DFT-r2SCAN gives In2AlBP4 (Cm) a calculated bandgap energy of 0.5 eV.
DFT-PBE gives InAl3O6 (R3) a conduction-band effective mass of 0.36 m0.
PBE+D3(BJ) gives In8Te2Se3S3 (Pm) ((001) plane strained biaxially by +1%) (remark: doubtful: the gap is so narrow that the bands may be inverted) a hole conductivity effective mass (directional harmonic mean) of 0.118 m0.
DFT (LDA) predicts that bunsenite (nickel(II) oxide) ((110) plane strained biaxially by -0.8%) (remark: not the ground state) has a net spin moment of 0.0 μB/atom.
DFT-PBE gives GeSi2N4 (Pm) (5 GPa) an a-axis length of 7.741 Å, a unit-cell parameter b of 2.967 Å, a cell parameter along the c axis of 7.759 Å, a crystallographic density D_x of 3.968 g cm⁻³, a mean NN distance of 1.752 Å and a shortest Si–neighbor distance in the first coordination shell of 1.717 Å.
HSEsol gives sigma-nickel(II) pyrophosphate (remark: not the ground state) a net spin moment of 0.4 μB/atom.
WC predicts that Mn2Ir3Cu3 (P-4m2) (15 GPa) has a net spin moment of 0.8 μB/atom.
PET-OMat-S (machine-learned potential) predicts that CuAu-ordered InGaSb2 (uniaxial strain ∥ [100]: +1.6%) (remark: without LO-TO splitting) has a highest-frequency Γ mode without LO–TO splitting of 188 1/cm.
PBE+D3(BJ) gives SnS2 (tin disulfide) (Pa-3) an energy difference ΔE with respect to the Fd-3m phase of 201.1 meV atom⁻¹.
DFT-PBE gives hexagonal Ni2In (P63/mmc) (12 GPa) a volume strain ε_V of -7.202 %.
DFT-PBEsol predicts that Al5P3As2 (I-4m2) (biaxially strained by -2.25% in the (110) plane, cell otherwise fixed) (remark: doubtful) has a static dielectric constant ε_0 of 11.
HSE06@PBE gives Zr2N2S (P63/mmc) (shear strain of +1.5% between the [1-100] and [11-20] directions) a calculated minimum direct band gap of 2.799 eV.
In the lab, ZnTe (F-43m) shows a static permittivity of 10.38 (zincblende). DFT-PBE predicts that zinc blende ZnTe (remark: doubtful) has a static dielectric constant ε_0 of 12.
PW91 predicts that Mn2CoAuP2 (Pmn21) (remark: doubtful: it includes the strain energy of another functional's geometry) has a ΔE_f of -0.1 eV per atom.
DFT (LDA) gives FeSi (iron monosilicide) (Pm-3m) an average volume per atom of 10 Å^3/atom.
DFT (LDA) gives Sc2YAlN4 (Cm) a conduction-band effective mass of 0.26 m0.